Simulation summary

formula; space group; functional; onset of direct absorption at 1 per μm [eV]; theoretical onset above band gap [eV]; onset of direct absorption at 10 per μm [eV]; direct absorption at 589 nm [per μm]; efficiency of an ideal solar cell 0.5 μm thick by direct absorption [%]
C8H11NO2S; P-1, No. 2; r²SCAN+rVV10 shifted to the HSE06 gap; 5.16; 0.12; 5.28; 0.00; 0.0